## trigonal magnesium zinc oxide (Mg2ZnO3) (space group P-3m1), (10-10) surface, 5.2 Å thick film
rigid-ion Morse (force field) results
surface energy σ: 2.55 J/m²

## orthorhombic magnesium tin oxide (MgSn3O4) (space group Pmm2), two-dimensional structure, 1-layer slab
rev-vdW-DF2 results
formation energy per atom: -1.62 eV per atom

## rhombohedral BaTiO3, substitutional vanadium impurity at the Ti site, sublattice concentration 1/7
PBEsol results
lattice constant a: 5.626 Å
c-axis lattice parameter: 6.904 Å
average distance from the dopant site to its 3 nearest neighbors: 1.858 Å
volumetric strain based on volume per atom: -1.385 %

## BiSbTe3, two-dimensional structure
PBE results
E_vac − E_CBM: 4.42 eV

## monoclinic cobalt platinum silicide (CoPtSi2) (space group P21), (001) surface, 14.4 Å thick film
PBEsol results
average DOS within approximately ±0.2 eV of the Fermi level: 0.352 states/eV per atom

## monoclinic intermetallic Ag2Ni3Sn2 (space group Cm), (010) surface, 6.0 Å thick film
PBEsol results
work function Φ: 4.52 eV

## monoclinic iron palladium silicide (FePdSi2) (space group P21)
PET-OMat-S (machine-learned potential) results
formation energy per atom: -0.42 eV per atom

## cubic zirconium boride (ZrB12) (space group Fm-3m), (001) surface, 11.1 Å thick film
r²SCAN results
work function Φ: 5.27 eV

## orthorhombic scandium tantalum oxide (ScTaO4) (space group Cmmm), (100) surface, 13.4 Å thick film
PBE results
surface energy σ: 1.57 J/m²

## KYS2 (space group R-3m)
HSE06@PBE results
calculated Eg^dir: 4.197 eV

## trigonal tungsten molybdenum chromium nitride (WMo2CrN4) (space group P3m1), neutral Mo vacancy (site 2 of 2), 32-atom cell, μi = μi(pure element)
PBEsol results
remark: doubtful: it includes the strain energy of another functional's geometry
E_f: 1.05 eV

## monoclinic intermetallic RuCo4 (space group C2/m), (001) surface, 10.5 Å thick film
vdW-DF-C09 results
work function Φ: 4.15 eV

## polar orthorhombic HfO2 (space group Pca21), (100) surface, 10.5 Å thick film
PBEsol results
surface energy σ: 2.86 J/m²

## Au2As2P (space group C2/m)
PET-OMat-S (machine-learned potential) results
formation energy per atom: -0.01 eV per atom

## trigonal Zn4SO3 (space group P3m1)
PBEsol results
formation energy per atom: -1.21 eV per atom

## rhombohedral MgCdSSe (space group R3m)
PBE results
average ε∞: 5.348
n_avg (long-wavelength limit, mean over directions): 2.312

## tetragonal intermetallic NiCu5 (space group P4/mmm), (110) surface, 3.6 Å thick film
EAM (force field) results
surface energy σ: 2.31 J/m²

## tetragonal SrPbHfTiO6 (space group I-4)
MS2 results
remark: doubtful: it includes the strain energy of another functional's geometry
excess enthalpy over a mechanical mixture of I4/m Sr2HfTiO6 and I4/m Pb2HfTiO6: -1.768 meV per atom

## rock salt CsCl, (110) surface, 14.6 Å thick film
PBEsol results
E_vac − E_CBM: 1.19 eV

## Fe2CoNi2 (space group Cm), Mn substituting for Fe (next to 2 Co, 4 Fe and 6 Ni), 16.7% Mn
PBE results
lattice constant a: 8.368 Å
b: 2.519 Å
c-axis lattice parameter: 6.214 Å
average distance from the dopant site to its 12 nearest neighbors: 2.554 Å
volumetric strain based on volume per atom: 0.774 %

## tetragonal SnPb2SiGe4 (space group I-4)
PET-OMAD-S (machine-learned potential) results
polycrystalline shear modulus in the Voigt-Reuss-Hill approximation: 20.66 GPa
E_Hill: 54.54 GPa
highest zone-center phonon frequency of the computed cell: 341.2 cm-1
excess enthalpy over a mechanical mixture of I-42m SnSi3Ge4 and I-42m SnPb3Ge4: 11.65 meV per atom
νH: 0.320
polycrystalline longitudinal sound velocity: 3.507 km s⁻¹

## rhombohedral MgZnSi2O6 (space group R3)
HSEsol results
calculated band gap: 6.23 eV

## α-MoCl3 (space group C2/m), sheet, 2 layers
HSE06@PBE results
ionisation energy: 5.92 eV

## rhombohedral Al5BN6 (space group R3), substitutional Ge impurity at the B site, sublattice concentration 1/4
r²SCAN results
lattice constant a: 5.274 Å
c-axis lattice parameter: 14.78 Å
average distance from the dopant site to its 4 nearest neighbors: 2.036 Å
volumetric strain based on volume per atom: 3.384 %